Calculated properties

At the DFT-r2SCAN level, gallium-site zinc (Zn_Ga) in β-Ga₂O₃ (C2/m, no. 12) (on the Ga site with 4 O neighbours at a mean 1.84 Å, net spin 2 μB at charge +1 and 1 μB at charge 0, in a metastable form at charge 0) (remark: one charge would lose its carrier to a band; such values missed their lab check) shows an effective phonon energy (charge +1, along the +1/0 configuration coordinate) of 24 meV, a relaxation energy (charge 0, from the geometry of charge +1) of 0.74 eV, a Huang Rhys factor (charge 0, from the geometry of charge +1) of 19, an effective phonon energy (charge 0, along the +1/0 configuration coordinate) of 30 meV and an emission width at 0 K (electron capture at charge +1) of 0.49 eV. At the DFT-HSE06 level, a defect pair of hafnium-site calcium and a hydrogen interstitial defect (Ca_Hf–Hᵢ) in monoclinic HfO₂ (net spin 1 μB at charge +2 and 0 μB at charge +1) (remark: the same atoms are lower as another defect; such values missed their lab check) shows an effective phonon energy (charge +2, along the +2/+1 configuration coordinate) of 25 meV, a relaxation energy (charge +1, from the geometry of charge +2) of 1.28 eV, a Huang Rhys factor (charge +1, from the geometry of charge +2) of 38, an effective phonon energy (charge +1, along the +2/+1 configuration coordinate) of 29 meV and an emission width at 0 K (electron capture at charge +2) of 0.54 eV.